Computed values

## cubic Al3TiN4 (Pm-3m), constrained to the Al3InN4 lattice
PBEsol results
magnetization M: 0.02 μB/atom

## rhombohedral Pd3Co (R-3m), 5 GPa
r2SCAN results
volume: 13.7 Å³ per atom

## SrAg3Al2 (P6/mmm), +3% uniaxial strain along [0001], other dimensions held
r2SCAN+rVV10 results
remark: doubtful
total energy per atom referenced to zero strain: 7.322 meV per atom

## Ba2AuP (R3m)
WC results
effective mass of electrons: 0.42 m_e

## BaSrHf2O6 (P4/mmm)
vdW-DF-cx results
calculated lowest direct bandgap: 3.860 eV

## rhombohedral Zn3HgS2Se2 (R3m), under biaxial strain of +2% in the (0001) plane, other dimensions fixed
Stillinger-Weber (force field) results
total energy per atom referenced to zero strain: 8.863 meV per atom
mean biaxial stress (tension positive): 3.115 GPa

## monoclinic CdAg2GeTe3Se (Cm)
HISS results
volume: 30.5 Å³ per atom

## orthorhombic NiCo2Fe5 (F222)
PBEsol results
volume: 10.9 Å³ per atom

## rhombohedral TlIF6 (R-3m)
PET-MAD-S 1.6 (machine-learned potential) results
lowest Γ-point phonon frequency excluding acoustic modes (imaginary reported as negative): -85.53 cm^-1

## Ta5Al6 (Cmmm)
r2SCAN-L results
remark: doubtful: it includes the strain energy of another functional's geometry
formation energy from the elements: -0.22 eV atom⁻¹

## monoclinic ZnCdPb2Se4 (Pm)
r2SCAN results
formation energy from the elements: -0.63 eV atom⁻¹

## tetragonal PtBa2O2F2 (I4/mmm)
PBEsol results
N(E) within ~0.2 eV of E_F: 0.430 states/eV per atom

## tetragonal Mn4PdFe4 (I4/mmm)
PBEsol results
remark: doubtful
volume: 10.9 Å³ per atom

## LiS8 (Cm)
r2SCAN results
N(E) within ~0.2 eV of E_F: 0.195 states/eV per atom

## trigonal Y2AsSb (P3m1)
SOGGA results
volume: 26.3 Å³ per atom

## rhombohedral MnCaF6 (R-3)
r2SCAN results
single-crystal elastic constant C44: 35.40 GPa
highest spin moment of any atom: 2.773 Bohr magnetons
polycrystalline P-wave velocity: 3.742 km s⁻¹
v_t (polycrystal): 2.402 km s⁻¹
Debye temperature from elastic wave velocities: 329.0 K

## Pd9CuSn2 (P4/mmm), +2% uniaxial strain along [110]
PET-OMat-S (machine-learned potential) results
total energy per atom referenced to zero strain: 1.798 meV per atom
applied uniaxial stress (σ > 0 for tension): 1.772 GPa

## orthorhombic Ni4PdPt3 (Pmm2)
HSE06 results
remark: doubtful: it includes the strain energy of another functional's geometry
formation energy from the elements: -0.20 eV atom⁻¹

## Co2PdNi9 (P4/mmm)
EAM (force field) results
lowest Γ-point phonon frequency excluding acoustic modes (imaginary reported as negative): 99.17 cm^-1

## orthorhombic TlCdZnAgS4 (Aem2)
HSE06 results
calculated band-gap energy: 1.42 eV

## HCoOCl (P63mc), spins up-down-up-down
PBEsol results
highest spin moment of any atom: 2.547 Bohr magnetons
total energy relative to the calculation initialised with parallel magnetic moments: -7.554 meV per Co atom

## Ge3Si6C (R3m)
PBEsol results
volume: 18.8 Å³ per atom

## AsF4 (P1)
HSE06+D3(BJ) results
calculated band-gap energy: 6.47 eV

## triclinic C4H4O2 (P-1), 2 GPa
r2SCAN+D3(BJ) results
remark: doubtful
directional harmonic mean hole mass ⟨1/m_h*⟩⁻¹: 2.639 m_e

## D022 VPt3 (I4/mmm)
AM05 results
calculated band-gap energy: 0.00 eV

## Pd3Co7 (C2/m)
PET-OMat-S (machine-learned potential) results
remark: without LO-TO splitting
highest-frequency Γ mode without LO–TO splitting: 241 cm^-1

## tetragonal Zn2Co3Nb (P4/mmm)
PBEsol results
N(E) within ~0.2 eV of E_F: 0.653 states/eV per atom
spin polarization ratio near the Fermi energy: -0.25 %
highest spin moment of any atom: 0.174 Bohr magnetons

## 36H-SiC, [0001] axis strained uniaxially by +1.5%
r2SCAN+D4 results
total energy per atom referenced to zero strain: 4.041 meV per atom
applied uniaxial stress (σ > 0 for tension): 8.335 GPa

## La2CoCrO6 (R-3)
BEEF-vdW results
magnetization M: 0.30 μB/atom

## orthorhombic CaAg2SiS4 (Pmn2_1), (001) in-plane biaxial strain of +3%
r2SCAN results
maximum distance from S to its first-shell neighbors: 2.164 Å
strain perpendicular to the (001) plane: -3.938 %

## trigonal Mg5PbSe4Te2 (P3m1)
r2SCAN results
mass per unit volume: 4.074 g cm⁻³
mean nearest-neighbor separation: 2.642 Å
lattice parameter a: 4.388 Å
c: 22.00 Å
mean Mg-site bond distance (CN = 4): 2.660 Å

## Ta5VAu2 (P-4m2)
MACE-MPA-0 (machine-learned potential) results
single-crystal elastic constant C44: 60.90 GPa
ν_VRH: 0.341
polycrystalline P-wave velocity: 4.203 km s⁻¹
v_t (polycrystal): 2.067 km s⁻¹
Debye temperature from elastic wave velocities: 269.1 K